| crystal | space group | functional | net magnetic moment [μB/atom] |
|---|---|---|---|
| Mg₂CdPuO₆ | R3, rhombohedral | DFT-r2SCAN | 0.20 |
| Cs₅Sb₂Br₁₂ | C2/m, monoclinic | r²SCAN+rVV10 | 0.05 |
| Ba₂MgIn | Cmcm, orthorhombic | DFT-r2SCAN | 0.14 |
| Ag3PbCl2F6 | C2/m | DFT-r2SCAN | 0.00 |
| MnHf₄(PO₄)₆ | R-3, rhombohedral | r²SCAN+U | 0.14 |
| Sr6MgZn2 | Immm | DFT-r2SCAN | 0.03 |
| Hf2Co2Sn | Cmmm | DFT-r2SCAN | 0.00 |
| Hf₃Mn₂Fe₇ | R-3m, rhombohedral | DFT-r2SCAN | 0.00 |
| HfNi₄ | P4/mmm, tetragonal | DFT-r2SCAN | 0.15 |
| Ac₅NpN₆ | C2/m, monoclinic | DFT-r2SCAN | 0.25 |
| Cr₂TiTe₄ | C2/m, monoclinic | r²SCAN+rVV10 | 1.14 |
| Sr₂Rh₄BiAs₃ | P-4m2, tetragonal | DFT-r2SCAN | 0.06 |